Computed values

Calculations on tetragonal LiBeN (I-4) with DFT (r2SCAN) yield a magnetic moment of 0.00 μ_B/atom.
With DFT (r2SCAN), we obtain for Ni3S2 (P21/m) (remark: the magnetic order is undecided) a magnetic moment of 0.00 μ_B/atom.
Calculations on monoclinic CsCaGeSe3 (Cm) with DFT (PBE) yield a magnetic moment of 0.00 μ_B/atom.
With r2SCAN0, we obtain for CsPO2S (P-1) a magnetic moment of 0.00 μ_B/atom.
With r2SCAN+rVV10, we obtain for RbTlO (C2/m) a magnetic moment of 0.00 μ_B/atom.
With DFT (PBE), we obtain for monoclinic NiCr2S4 (C2/m) a magnetic moment of 0.00 μ_B/atom.
Calculations on SrAl2S4 (Cccm) with DFT (PBE) yield a magnetic moment of 0.00 μ_B/atom.
With HSE06+D3, we obtain for rhombohedral Ba2LaBiO6 (R-3) a magnetic moment of 0.00 μ_B/atom.
Calculations on tetragonal BaPbF4 (P4/mmm) with DFT (r2SCAN) yield a magnetic moment of 0.00 μ_B/atom.
With DFT (PBE), we obtain for tetragonal BiVO4 (P4/nbm) a magnetic moment of 0.00 μ_B/atom.
Calculations on Ca2YInS4 (Cmmm) with HSEsol yield a magnetic moment of 0.00 μ_B/atom.
With DFT (r2SCAN), we obtain for LaPdZn4Ga2 (P4/mmm) a magnetic moment of 0.00 μ_B/atom.